{"formula": "4-coordinated vacancy neighboring one dopant atom in Al-doped polar HfO₂ for Δμ(O) = −3 eV", "xc": "HSE", "first-electron lattice relaxation energy E_rel [eV]": 1.29, "optical ionisation energy of the first captured electron [eV]": 3.34, "effective Hubbard U of the defect [eV]": 0.208}
{"formula": "La₃SnC", "sg": "#221", "xc": "r²SCAN+rVV10", "net spin moment [μB per atom]": 0.00}
{"formula": "NaTa₂N₃", "sg": "#164", "xc": "r²SCAN", "E_form [eV per atom]": -1.10}
{"formula": "CsPdSi", "sg": "#12", "xc": "r²SCAN", "density ρ [g cm⁻³]": 3.74, "energy above the lowest-energy combination of other phases [meV atom⁻¹]": -6, "crystal binding energy relative to isolated atoms [eV per atom]": 3.55, "DOS at the Fermi level [per eV per atom]": 0.35}
{"formula": "ordered chalcopyrite zinc tin diphosphide", "xc": "HSE", "computed band gap [eV]": 1.74, "experiment": "band gap 1.45 eV (chalcopyrite)"}
{"formula": "Cs2YbI2F2", "sg": "I4/mmm", "xc": "r²SCAN+rVV10", "net spin moment [μB per atom]": 0.00}
{"formula": "equimolar monolayer of CH₃, hydrogen and iodine on the silicon (111) surface under a strain of −1.5%", "xc": "GGA-PBEsol", "remark": "counted from the hydrogen-terminated face", "surface stress change [N/m]": -0.0606}
{"formula": "MoRuSi", "sg": "Pnma", "xc": "r²SCAN", "density ρ [g cm⁻³]": 8.94, "energy above the lowest-energy combination of other phases [meV atom⁻¹]": 55, "crystal binding energy relative to isolated atoms [eV per atom]": 5.93, "DOS at the Fermi level [per eV per atom]": 0.50}
{"formula": "LuMo₂CN₂", "sg": "#194", "xc": "r²SCAN", "density ρ [g cm⁻³]": 10.31, "energy above the lowest-energy combination of other phases [meV atom⁻¹]": 122, "crystal binding energy relative to isolated atoms [eV per atom]": 6.30, "DOS at the Fermi level [per eV per atom]": 0.23}
{"formula": "Zr₂VAs₂", "sg": "#139", "xc": "r²SCAN+rVV10", "density ρ [g cm⁻³]": 7.10, "energy above the lowest-energy combination of other phases [meV atom⁻¹]": 33, "crystal binding energy relative to isolated atoms [eV per atom]": 5.71, "DOS at the Fermi level [per eV per atom]": 0.47}
{"formula": "GeSi9C10", "sg": "Cm", "xc": "G0W0 from r²SCAN", "computed G0W0 band gap [eV]": 3.44}
{"formula": "LiSi₁₁BO₂₄", "sg": "#1", "xc": "r²SCAN", "computed direct band gap [eV]": 5.89}